{"formula": "RhAl", "sg": "Pm-3m", "case": "antisite disorder, long-range order parameter 0.75, where 1 is ordered and 0 random", "xc": "LDA on PBEsol geometries", "density of states at the Fermi level [states/(eV atom)]": 0.42, "energy above the perfect crystal [eV/atom]": 0.248}
{"formula": "WSi₂ (tungsten silicide)", "sg": "I4/mmm", "case": "randomly located hydrogen interstitial defects (H_i), N_defects/N_sites = 3.2/100", "xc": "DFT (PBEsol)", "density of states at the Fermi level [states/(eV atom)]": 0.14}
{"formula": "Pt₂Si (diplatinum silicide)", "sg": "I4/mmm", "case": "randomly distributed substitutional Si on Pt sites, 9% of Pt sites, equivalent to 6.1 per 100 total lattice sites", "xc": "LDA on PBEsol geometries", "remark": "even the perfect host changes shape in PBEsol, so it may not keep this structure; many defects may have changed form on relaxing; a cell changed shape, which a film might not allow", "density of states at the Fermi level [states/(eV atom)]": 0.35}
{"formula": "Al₃Sc (scandium trialuminide)", "sg": "Pm-3m", "case": "antisite mixing between the sublattices, long-range atomic order 0.49, ordered limit 1, random limit 0", "xc": "r²SCAN on PBEsol geometries", "density of states at the Fermi level [states/(eV atom)]": 0.51, "energy above the perfect crystal [eV/atom]": 0.235}
{"formula": "Ru (elemental ruthenium)", "sg": "P6₃/mmc", "case": "freestanding (0001) thin film (t = 1.71 nm), 8-atomic-layer-thick film", "xc": "r2SCAN meta-GGA", "density of states at the Fermi level [states/(eV atom)]": 0.936}
{"formula": "Co (cobalt metal)", "sg": "P6₃/mmc", "case": "freestanding (10-10) thin film (t = 0.64 nm), atomic layers: 6, termination: Co (both surfaces), as-cut outer layer spacing: 0.71 Å", "xc": "DFT (PBEsol)", "density of states at the Fermi level [states/(eV atom)]": 0.830}
{"formula": "Rh (elemental rhodium)", "sg": "Fm-3m", "case": "freestanding (111) thin film (t = 0.66 nm), 3 atomic layers thick, top surface covered by an ordered chlorine overlayer at 8 atoms nm⁻²", "xc": "RPBE on rescaled r²SCAN geometries", "density of states at the Fermi level (per atom of the conductor) [states/(eV atom)]": 1.65}
{"formula": "NiAl (nickel monoaluminide)", "sg": "Pm-3m", "case": "randomly located carbon interstitial defects (C_i), defect-to-lattice-site ratio 11.8:100, DFT site search used to set the initial position", "xc": "LDA on PBEsol geometries", "remark": "the interstitials may not be on their most stable site; many interstitials left their starting site; the lattice partly rebuilt itself on relaxing; a cell changed shape, which a film might not allow; not fully relaxed", "density of states at the Fermi level [states/(eV atom)]": 0.36}
{"formula": "MoSi₂ (moly disilicide)", "sg": "I4/mmm", "case": "freestanding [001]-oriented nanowire, 1.28 nm in diameter,, wire stoichiometry Mo₂₅Si₅₀, 75 atoms in the 1D unit cell", "xc": "r2SCAN meta-GGA", "remark": "magnetic here, unlike the bulk, perhaps spuriously; functionals differ widely on its moments; its moments gain little, and may vanish with more k-points", "density of states at the Fermi level [states/(eV atom)]": 0.149}
{"formula": "TiN (titanium(III) nitride)", "sg": "Fm-3m", "case": "randomly distributed substitutional Al on Ti sites, 6% of Ti sites, equivalent to 2.9 per 100 total lattice sites", "xc": "r²SCAN on PBEsol geometries", "density of states at the Fermi level [states/(eV atom)]": 0.38}
{"formula": "amorphous Cu₈₀Si₂₀ (a-Cu₈₀Si₂₀)", "case": "generated by melt quenching", "xc": "DFT (PBEsol)", "remark": "a learned potential made the glass", "density of states at the Fermi level [states/(eV atom)]": 0.25}
{"formula": "NiSi (nickel monosilicide)", "sg": "Pnma", "case": "freestanding (010) thin film (t = 1.84 nm), 11 atomic layers thick, top surface covered by an ordered fluorine overlayer at 3.5 atoms nm⁻²", "xc": "PBEsol on rescaled r²SCAN geometries", "density of states at the Fermi level (per atom of the conductor) [states/(eV atom)]": 0.337}